Computed values

r2SCAN with half a core hole predicts that an O atom (neighbours Zn at 1.94 Å (which has 4 O), Zn at 1.95 Å (4 O), Zn at 2.06 Å (5 O), In at 2.51 Å (6 O); 3.32 Å from the defect) at an O vacancy (charge 0; the missing O was bonded to 2 In and 2 Zn; nearest metals In at 1.7 Å, Zn at 1.8 Å, In at 2.4 Å, Ga at 3.0 Å and Zn at 3.5 Å) in amorphous InGaZnO<sub>4</sub> (smeared by 1 eV, energy axis anchored to the peak position measured for ZnO) (remark: not checked against measurements; a learned potential made the glass; includes a lasting rearrangement of the glass) has a X-ray absorption cross-section σ at O K-edge peak 1 of 4 of 0.78 Mb, a maximum cross-section σ<sub>max</sub> of O K-edge absorption peak 2 of 4 of 0.79 Mb, a photoabsorption cross-section σ at the 3rd of 4 O K-edge peaks of 1.15 Mb and an O K-edge XAS intensity at the top of peak 4 of 4 (as a cross section) of 0.67 Mb.